Calculated properties

Calculations on one Bi atom on free-standing monolayer 1H-MoTe2 with one Te vacancy in the upper face (at the transition state for passing through) with r2SCAN+rVV10 yield a deformation energy, E_def, of the 2D sheet of 5.10 eV.

With r2SCAN+rVV10, we obtain for one Rh atom on defect-free freestanding single-layer GaSe (at the saddle point for penetration through the sheet) a deformation energy, E_def, of the 2D sheet of 2.55 eV.

Calculations on one Ne atom on free-standing monolayer 1H-MoS2 with O in place of one S of the upper face (at the transition state for permeation) with r2SCAN+rVV10 (remark: bonds of the sheet break open; new bonds form within the sheet) yield a membrane deformation energy of 6.98 eV and a total spin moment Ms of 2 μ_B.

With r2SCAN+rVV10, we obtain for Ga adatom on a free-standing 1H-WS2 monolayer containing a single top-layer S vacancy (at the saddle point for penetration through the sheet) a deformation energy, E_def, of the 2D sheet of 7.13 eV.

With r2SCAN+rVV10, we obtain for a single boron atom on a perfect, unsupported hexagonal SiO2 double layer (at the transition state for permeation) a membrane deformation energy of 0.05 eV and a total spin moment Ms of 1 μ_B.

Calculations on individual Pd atom on a free-standing 1H-TaS2 membrane with a single-atom Ta vacancy (at the saddle point for penetration through the sheet) with rev-vdW-DF2 yield a deformation energy, E_def, of the 2D sheet of 0.46 eV.

With r2SCAN+rVV10, we obtain for single Ti atom on freestanding InSe monolayer with one Se vacancy in the top Se layer (at the saddle point for penetration through the sheet) a deformation energy, E_def, of the 2D sheet of 2.84 eV.

With r2SCAN+rVV10, we obtain for one Cd atom on unsupported monolayer h-BN with a hole formed by removing one N and its three neighbours, its 6 rim atoms each bonded to one H (at the saddle point for penetration through the sheet) a deformation energy, E_def, of the 2D sheet of 0.87 eV.

With r2SCAN+rVV10, we obtain for one Sb atom on free-standing graphene with a divacancy whose 4 rim atoms are alternately substituted by N and O (at the saddle point for penetration through the sheet) a deformation energy, E_def, of the 2D sheet of 2.84 eV.

Calculations on one Ta atom on free-standing pristine monolayer InSe (at the transition state for passing through) with r2SCAN+rVV10 yield a deformation energy, E_def, of the 2D sheet of 4.33 eV.

With r2SCAN+rVV10, we obtain for single Na adatom on a free-standing pristine 1T-TiS2 monolayer (at the saddle point for penetration through the sheet) a deformation energy, E_def, of the 2D sheet of 3.20 eV.

Calculations on one Ti atom on free-standing monolayer 1H-MoS2 with a 21.8° tilt boundary of pentagons and heptagons, with Mo-Mo bonds (at the transition state for passing through) with r2SCAN+rVV10 yield a deformation energy, E_def, of the 2D sheet of 1.84 eV.